First-principles data

Compound & Symmetry & Case & observed & Functional & Remark & Result \\
\hline
Cs$_{2}$Au$_{2}$Br$_{3}$Cl$_{3}$ & Fmm2 & -2.4% (100) biaxial strain & - & PET-OMAD-S (machine-learned potential) & doubtful: this method may have relaxed the cell to another structure than the given one & volume per atom 30.5 Å^3/atom \\
Ti$_{3}$Bi & P6$_{3}$/mmc & -2% (0001) biaxial strain & unstrained Ti3Bi (phase not stated): band gap = 0 eV (a metal, no gap) & AM05 & - & computed bandgap 0.00 eV \\